a-InGaZnO₄ (low density, 5.24 g/cc), O atom (bonded to 1 In, 1 Ga and 1 Zn; 3.10 Å from the defect) at interstitial H (charge +1; as a hydroxyl; nearest metals In at 2.6 Å, In at 2.7 Å, In at 2.7 Å, Zn at 2.7 Å and Zn at 3.6 Å) | HSE06 on r²SCAN geometries (remark: such values missed their lab check; a learned potential made the glass) | quadrupole coupling C_Q of ¹⁷O 4.39 MHz
α-cristobalite SiO₂(101) with 4.9 single Si-OH groups per nm², reaction O-Hf(C5H5)(NMe2)2* + H2S → O-Hf(C5H5)(NMe2)(SH)* + HNMe2 (co-reactant's ligand exchange; following O-H* + HfCp(NMe2)3 → O-Hf(C5H5)(NMe2)2* + HNMe2; the grafted Hf is bonded to one O of the surface), 1.63 nm² slab cell | r²SCAN+rVV10 | H-N distance at the transition state (a bond that the reaction forms) 1.27 Å | Hf-S distance at the transition state (a bond that the reaction forms) 3.66 Å | S-H distance at the transition state (a bond that the reaction breaks) 1.67 Å | Hf-N distance at the transition state (a bond that the reaction breaks) 2.13 Å | lower bound on the transition state's imaginary frequency 613 cm-1